DFT results

compound	space group	case	functional	remark	result	observed
Ag4SiO4 (silver orthosilicate)	P42/n, tetragonal	-	r²SCAN	-	E_f -1.12 eV atom⁻¹	-
Sn2HfMg2Se8	P43, tetragonal	-	r²SCAN+rVV10	-	theoretical density 5.31 g/cc; decomposition energy ΔE_d (compound minus competing phases) 119 meV atom⁻¹; cohesive energy per atom 3.88 eV atom⁻¹	-
CaTh2N3F	Cmcm	-	HSE06	-	calculated bandgap energy 2.10 eV	-
InHg2Sr	Fm-3m, cubic	-	r²SCAN+rVV10	-	E_f -0.48 eV atom⁻¹	-
PbTeO3	C2/c	-	HSE06	-	calculated minimum vertical gap between the valence and conduction bands 4.29 eV; calculated E_gap with SO coupling 4.08 eV	-
α-GaO(OH)	Pnma	-	r²SCAN+rVV10	-	magnetic moment per atom 0.00 μB per atom	-
Be3MgTe4	P-4m2, tetragonal	-	r²SCAN+rVV10	-	shear elastic modulus 28 GPa; elastic modulus 73 GPa	-
Al2InAs3	Cmc21, orthorhombic	-	r²SCAN	-	average volume per atom 24.5 Å3/atom	-
Al4Eu	I4/mmm, tetragonal	-	r²SCAN	-	calculated bandgap energy 0.00 eV	-
PtK2Te3	C2/m, monoclinic	-	r²SCAN+rVV10	-	theoretical density 5.65 g/cc; decomposition energy ΔE_d (compound minus competing phases) 150 meV atom⁻¹; cohesive energy per atom 3.26 eV atom⁻¹	-
Al2Ga2GeSb2Te	P222, orthorhombic	-	r²SCAN+rVV10	-	average volume per atom 27.6 Å3/atom	-
CdPbS2	Fd-3m, cubic	-	r²SCAN+rVV10	-	shear elastic modulus 29 GPa; elastic modulus 76 GPa	-
Sn14RhMg8BiO40	Pm, monoclinic	(120)-oriented surface	r²SCAN	may be polar	specific surface energy 0.91 J/m²	-
CaV2O6 (calcium metavanadate)	C2/m, monoclinic	-	r²SCAN+U	-	magnetic moment per atom 0.00 μB per atom	-
SnGe2	Imma, orthorhombic	(015)-oriented surface	r²SCAN	-	specific surface energy 0.79 J/m²	-
RuB2	R-3m	-	r²SCAN	-	theoretical density 7.63 g/cc; decomposition energy ΔE_d (compound minus competing phases) 86 meV atom⁻¹; cohesive energy per atom 6.43 eV atom⁻¹; DOS at the Fermi level 0.51 per eV per atom	RuB2 (Pmmn): density = 7.567 g/cm³ (X-ray)